Computed values

Crystal; Space group; Case; Functional; Remark; Atomic volume [Å³/atom]
AgCuZnGeTe₄; I4̄; +0.75% biaxial strain in the (001) plane; PBEsol; -; 28.3
TiMoCN; R-3m; -; r2SCAN; -; 10.0
Mg8Sr3Er; P-4m2; -; r2SCAN; -; 29.9
Ce2PdZnO6; R-3; -; MACE-MPA-0+D3(BJ) (machine-learned potential); -; 12.9
Na3H2F; Immm; at 1.5 GPa; HSE06; -; 12.7
LaTiAu₂Ga; I4̄m2; -; PET-MAD-S 1.6 (machine-learned potential); -; 21.2
Sc₆Co₃In₂Ga; Cmmm; -; HSE06; doubtful; 19.0
V8SiGe3; P422; -; HSE06; -; 13.6
Cd₃Mg₂Se₂Te₃; R3m; -; r2SCAN+D3(BJ); -; 31.4
CdAs₂; I4₁22; -; optPBE-vdW; -; 26.7
Cu₂ZnBr₄; I4̄2m; -; r2SCAN+D3(BJ); -; 24.6
FeNi₂Te₄; C2/m; at 10 GPa; HSE06; -; 18.0
HfTaB2; Amm2; -; r2SCAN; -; 12.0
SrHOI; P6₃mc; at 3 GPa; r2SCAN; -; 21.1
MgNb₂Ni₃; P4/mmm; -0.8% biaxial strain in the (001) plane; r2SCAN; -; 13.8
Au₃Cu₅; Cmmm; +2.4% biaxial strain in the (001) plane; PBEsol; -; 13.7